[RPBE//rev-vdW-DF2] surface reaction SiH2I2(ads) → SiHI2(ads) + H(ads) on CoSi(100) (Co/Si termination, Co precoverage 20.5 nm⁻²), 1.17 nm² cell (remark: an adsorbed state may be short-lived; the saddle is mainly another motion than the bond's breaking; further bonds break past the saddle): E_a,rev (from separately adsorbed products) = 1.87 eV
[r²SCAN+rVV10//rev-vdW-DF2] the reaction Rh(cyclo[CCH2CH2CHCHCH2CH2CH])* → Rh* + cyclo[CCH2CH2CHCHCH2CH2CH]* on Rh(211) precovered with 15.0 O per nm², 1.07 nm² cell (remark: the same calculation in rev-vdW-DF2 missed its lab check on clean surfaces' barriers; the surface itself rearranges; the layer rearranges into a higher form than its reference, and a lower one may exist; the search may have missed a lower arrangement of the layer; a lower path may have been missed; only an estimate, as no saddle converged; the slab's lower magnetic state isn't used): E_a,rev (from separately adsorbed products) = 1.07 eV
[RPBE//rev-vdW-DF2] cleavage of H2O2* into OOH* and H* on the (111) face of iridium predosed with 2.5 Me-amd per square nanometre, 1.61 nm² cell, Me-amd: N,N'-dimethylacetamidinate (remark: an adsorbed state may be short-lived): E_a,rev (from separately adsorbed products) = 0.46 eV
[optB88-vdW//rev-vdW-DF2] the reaction CH2CHCH2* → CH2CCH2* + H* on Ni-terminated δ-Ni2Si(100) (axes b < a < c) precovered with 1.9 Cl per nm², 1.05 nm² cell (remark: the same calculation in rev-vdW-DF2 missed its lab check on clean surfaces' barriers; the layer rearranges into a higher form than its reference, and a lower one may exist): E_a,rev (from separately adsorbed products) = 0.27 eV
[RPBE//rev-vdW-DF2] the reaction SiH2I2* → SiH2I* + I* on Si-terminated PtSi(011) (axes b < a < c) precovered with 4.4 PF3 per nm², 1.58 nm² cell (remark: the layer rearranges into a lower form than its reference; an adsorbed state may be short-lived; the surface itself rearranges; the layer rearranges into a higher form than its reference, and a lower one may exist; the layer has a lower arrangement that the search missed; the search may have missed a lower arrangement of the layer): E_a,rev (from separately adsorbed products) = 1.18 eV
[rev-vdW-DF2] *MoOCl4 → *MoCl4 + *O on Mo(321) predosed with chlorine to 7.2 atoms nm⁻², 1.11 nm² cell (remark: this method missed its lab check on clean surfaces' barriers; the layer rearranges into a higher form than its reference, and a lower one may exist; an adsorbed state may be short-lived; it may split as it lands; further bonds break past the saddle): E_a,rev (from separately adsorbed products) = 1.46 eV
[r²SCAN+rVV10//rev-vdW-DF2] CH3* → CH2* + H* step on NiSi(111) with Ni/Si termination and a CH3 precoverage of 5.2 nm⁻², 1.16 nm² cell (remark: the same calculation in rev-vdW-DF2 missed its lab check on clean surfaces' barriers; the layer rearranges into a higher form than its reference, and a lower one may exist): E_a,rev (from separately adsorbed products) = 0.51 eV
[r²SCAN+rVV10//rev-vdW-DF2] the reaction HCHO* → HCO* + H* on Ru(0001) precovered with 5.9 C2H5 per nm², 1.02 nm² cell (remark: the same calculation in rev-vdW-DF2 missed its lab check on clean surfaces' barriers; the layer rearranges into a higher form than its reference, and a lower one may exist; an adsorbed state may be short-lived): E_a,rev (from separately adsorbed products) = 0.63 eV
[optB88-vdW//rev-vdW-DF2] the reaction SiBr4* → SiBr3* + Br* on Si-terminated Mo3Si(110) precovered with 11.8 Si per nm², 1.35 nm² cell (remark: the same calculation in rev-vdW-DF2 missed its lab check on clean surfaces' barriers; the surface itself rearranges; the saddle is mainly another motion than the bond's breaking): E_a,rev (from separately adsorbed products) = 1.38 eV
[RPBE//rev-vdW-DF2] Br loss from MoBr2* to give MoBr* and Br* on the Si-terminated (112) facet of tetragonal-phase MoSi2 already carrying 12.1 O adatoms per nm², 1.24 nm² cell (remark: the surface itself rearranges; the layer rearranges into a higher form than its reference, and a lower one may exist; the layer has a lower arrangement that the search missed; the saddle has no imaginary mode on a rigid slab; may include a further rebuilding of the surface): E_a,rev (from separately adsorbed products) = 1.67 eV
[optB88-vdW//rev-vdW-DF2] adsorbed SiH4 reacting with adsorbed F to give adsorbed SiH3 plus adsorbed HF on the Si-terminated (10-12) surface of NbSi2 precovered with 16.3 F per nm², 1.53 nm² cell (remark: the same calculation in rev-vdW-DF2 missed its lab check on clean surfaces' barriers; the surface itself rearranges; the layer rearranges into a higher form than its reference, and a lower one may exist; the layer has a lower arrangement that the search missed; may include a further rebuilding of the surface; only an estimate, as no saddle converged): E_a,rev (from separately adsorbed products) = 1.57 eV
[optB88-vdW//rev-vdW-DF2] cleavage of CHC* into C2* and H* on CsCl-structured RuSi(110) with Ru/Si termination and 14.4 preadsorbed Si per nm², 0.97 nm² cell (remark: the same calculation in rev-vdW-DF2 missed its lab check on clean surfaces' barriers; the surface itself rearranges; the barrier may be too high, as the path starts above the reactants' lowest state): E_a,rev (from separately adsorbed products) = 1.33 eV
[rev-vdW-DF2] reaction SiH2I2* → SiH2I* + I* on Si-terminated IrSi(011) (axes b < a < c) precovered with 4.4 PF3 per nm², 1.57 nm² cell (remark: this method missed its lab check on clean surfaces' barriers; an adsorbed state may be short-lived): E_a,rev (from separately adsorbed products) = 1.46 eV
[RPBE//rev-vdW-DF2] reaction Ta((CH3)3CN)(N(CH3)2)* → Ta(N(CH3)2)* + (CH3)3CN* on Al-terminated Al3Ta(110) precovered with 17.2 Al per nm², 1.4 nm² cell (remark: the surface itself rearranges; an adsorbed state may be short-lived; the barrier may be too high, as the path starts above the reactants' lowest state; the saddle has no imaginary mode on a rigid slab; a lower path, on which other bonds change too, may exist): E_a,rev (from separately adsorbed products) = 1.14 eV
[r²SCAN+rVV10//rev-vdW-DF2] SiH2I2* dissociation to SiHI2* and H* on CH3CH(CH3)O-precovered (4.4 nm⁻²), Si-terminated C54-TiSi2(111), 1.36 nm² cell (remark: the same calculation in rev-vdW-DF2 missed its lab check on clean surfaces' barriers; the surface itself rearranges; the layer rearranges into a higher form than its reference, and a lower one may exist; the layer has a lower arrangement that the search missed; counts from the reactant's rearranged layer; the top may be too high, as its layer is in a higher form than the reactant's; the search may have missed a lower arrangement of the layer): E_a,rev (from separately adsorbed products) = 1.71 eV
[r²SCAN+rVV10//rev-vdW-DF2] the reaction AlH(CH3)2* → Al(CH3)2* + H* on Al/Rh-terminated RhAl(110) precovered with 15.8 Rh per nm², 1.01 nm² cell (remark: the same calculation in rev-vdW-DF2 missed its lab check on clean surfaces' barriers; an adsorbed state may be short-lived; the top lies below the separated reactants or products): E_a,rev (from separately adsorbed products) = -0.09 eV